DFT results

Hf4CrCN4 in I4mm
functional: HSEsol
largest spin moment on one atom: 3.234 μB

rhombohedral Ag$_{2}$MnO$_{6}$Se in R3, spins parallel
functional: CAM-B3LYP
largest spin moment on one atom: 2.888 μB

rhombohedral MnNa$_{2}$O$_{6}$Te in R3, spins alternating (10-11) planes
functional: HSE06 hybrid DFT
largest spin moment on one atom: 2.957 μB

W3VSe8 in P-6m2
functional: MS0
largest spin moment on one atom: 1.125 μB

CoCrRhSe4 in Cm, spins up-up-down
functional: r2SCAN meta-GGA
largest spin moment on one atom: 2.824 μB

orthorhombic Cl$_{2}$CrF in Immm
functional: HSE12
largest spin moment on one atom: 2.938 μB

tetragonal CaMnSb$_{2}$ in P4/nmm
functional: HSE06 hybrid DFT
largest spin moment on one atom: 4.300 μB

monoclinic FeO$_{6}$RuSr$_{2}$ in C2/m
functional: r2SCAN meta-GGA
largest spin moment on one atom: 3.992 μB

Na2CoS2 in Ibam, #72
functional: PBEsol+SOC
largest spin moment on one atom: 2.091 μB
largest orbital moment on one atom, in size: 0.172 μB

tetragonal CaO$_{7}$Pr$_{2}$Sc$_{2}$ in I4/mmm
functional: r2SCAN meta-GGA
largest spin moment on one atom: 1.819 μB

V2ZrS4Te2 in P-3m1, on the lattice of Hf2ZrS4Te2
functional: N12-SX
largest spin moment on one atom: 1.541 μB

Co2HfZr2S8 in C2/m, on the lattice of Mn2HfZr2S8
functional: r2SCAN meta-GGA
remark: doubtful: the cell isn't fully relaxed
largest spin moment on one atom: 2.518 μB

V2Sn2S7Se in P3m1, on the lattice of Nb2Sn2S7Se
functional: r2SCAN meta-GGA
largest spin moment on one atom: 1.307 μB

cubic Co$_{8}$Ga$_{4}$NbTa$_{3}$ in Pm-3m, spins alternating (110) planes
functional: r2SCAN meta-GGA
largest spin moment on one atom: 1.059 μB

orthorhombic F$_{5}$GaNi in Immm, on the lattice of ZnGaF5
functional: r2SCAN meta-GGA
largest spin moment on one atom: 1.803 μB

orthorhombic Hf$_{2}$NbO$_{8}$V in Cmm2
functional: LDA+U
largest spin moment on one atom: 1.825 μB

hexagonal neptunium(III) bromide in P6$_{3}$/m, +1.6% biaxial strain in the (0001) plane
functional: HSE06 hybrid DFT
largest spin moment on one atom: 3.838 μB
energy relative to the unstrained cell: 1.350 meV/atom
mean in-plane stress, positive in tension: 0.418 GPa

orthorhombic CoK$_{2}$Pd$_{2}$S$_{4}$ in Fmmm, spins alternating (100) planes
functional: r2SCAN meta-GGA
largest spin moment on one atom: 1.090 μB

Rb2FeF5 in P4/mmm, +3% uniaxial strain along [001]
functional: GGA-PBEsol
remark: doubtful: the result may have an error that comes from the set-up or the analysis
largest spin moment on one atom: 3.819 μB
expt.: unstrained Rb2FeF5 (Pnma): ordered moment 3.5 μB (for Fe, 0 K, neutron diffraction)

tetragonal CoO$_{10}$Si$_{4}$ in P4/ncc
functional: r²SCAN+D3(BJ)
largest spin moment on one atom: 2.089 μB

FeGaI6 in Cm, at 1 GPa
functional: PBEsol0
largest spin moment on one atom: 3.809 μB

trigonal dimanganese nitride in P-31m, spins up-up-down
functional: AM05
largest spin moment on one atom: 1.528 μB
expt.: Mn2N (ξ-Fe2N type, Pbcn): ordered moment 1.4 μB (for Mn, 230 K, neutron diffraction)

tetragonal CrF$_{6}$Hf in I4/mmm, spins alternating (110) planes
functional: r2SCAN meta-GGA
largest spin moment on one atom: 3.760 μB
energy relative to the ferromagnetic start: -1.45 meV per Cr atom

orthorhombic Er-211 in Immm
functional: HSE06 hybrid DFT
largest spin moment on one atom: 2.969 μB

rhombohedral F$_{6}$FeRb in R-3m, spins up-up-down
functional: WC
largest spin moment on one atom: 2.348 μB
energy relative to the parallel start: -1.645 meV per Fe atom

tetragonal MgMnSe$_{2}$ in P-4m2, at 1.5 GPa
functional: GGA-PBEsol
largest spin moment on one atom: 4.260 μB
magnetocrystalline anisotropy (positive for an easy axis): 0.028 meV/atom
magnetocrystalline anisotropy per volume (positive for an easy axis): 0.183 MJ/m³
orbital moment of the most magnetic element: 0.013 μB

monoclinic CoMn$_{2}$O$_{4}$S$_{2}$ in Cm, +0.8% uniaxial strain along [010]
functional: HISS
largest spin moment on one atom: 2.985 μB

β-O in R-3m
functional: r²SCAN+D3(BJ)+SOC
largest spin moment on one atom: 0.833 μB
largest orbital moment on one atom, in size: 0.000 μB

orthorhombic F$_{4}$GeNi in Pmn2$_{1}$
functional: GGA-PBEsol
largest spin moment on one atom: 1.615 μB

UAuSb2 in P4/nmm, +2% biaxial strain in the (001) plane
functional: HSE06 hybrid DFT
remark: doubtful: the result may have an error that comes from the set-up or the analysis
largest spin moment on one atom: 2.272 μB

orthorhombic B$_{2}$CoFe in Amm2, +3% biaxial strain in the (100) plane
functional: GGA-PBEsol
remark: doubtful: a reported test of magnetic order or of stability may not show what is said of it
largest spin moment on one atom: 1.060 μB

Hf3NbCu4 in P4/mmm
functional: GGA-PBEsol
remark: doubtful
largest spin moment on one atom: 0.127 μB